Simulation summary

hybrid DFT (HSE06) predicts that the Ni$_\text{Si}$ defect in Si (charge +1, spin 1/2, about C3v symmetry, nucleus: Ni with 4 Si at 2.28 to 2.29 Å, part of the defect and with the most spin) (remark: not checked against measurements; sensitive to the k-mesh; rough, as it's sensitive to the k-mesh) has a NQCC of ⁶¹Ni of -30.7 MHz and an asymmetry parameter of the electric-field-gradient (EFG) tensor of 0.00.

PBEsol on HSE06 geometries gives the Ni$_\text{Si}$ defect in 4H-SiC (4H polytype, charge -2, spin 1, on the hexagonal site of Si, about C3v symmetry, nucleus: Ni with 4 C at 2.01 to 2.03 Å, part of the defect and with the most spin) (remark: not checked against measurements) a NQCC of ⁶¹Ni of -45.2 MHz.